We ran hybrid DFT (HSE06) on P_N in AlN (aluminum nitride) (neutral charge state) and found that its P self-force constant along the softest principal axis is 22.4 eV/Å², its intermediate principal value of the onsite force-constant tensor Φ_ii of the phosphorus atom is 23.4 eV/Å² and its on-site force constant of P along the stiffest direction is 23.4 eV/Å².

We ran DFT (PBEsol) on P on N's site in beta-Si3N4 (P63/m) (6h N site, charge +1, 1 unpaired electron) (remark: its small supercell probably lowers the symmetry; rough, as an atom is too loosely held to be harmonic) and found that its P self-force constant along the softest principal axis is 1.6 eV/Å², its intermediate principal value of the onsite force-constant tensor Φ_ii of the phosphorus atom is 27.1 eV/Å² and its on-site force constant of P along the stiffest direction is 31.4 eV/Å².